crystal  case  theory  remark  band center of the minority-spin Mn d impurity band in the conduction band relative to E_VBM [eV]  onset of the minority-spin Mn d-derived conduction-band states above the VBM [eV]  top of the minority-spin-channel Mn d band inside the conduction band, referenced to the VBM [eV]  minority-spin Mn d-level occupancy in the CB [%]  minority-spin Mn d conduction-band level weight on Mn [%]
2H-WS₂:Mn (P63/mmc, [Mn] = 7.7×10²⁰ cm⁻³, 4.17% of W sites)  bulk van der Waals crystal, ordered neutral dopants, lattice fixed at undoped-host r2SCAN+rVV10 values, mm2 (C2v) site, without spin-orbit coupling  r2SCAN on r2SCAN+rVV10 geometries  not checked against measurements; another form is close in energy, and other methods may prefer it; the valence band edge is ill-defined  1.49  0.95  1.88  0.0  49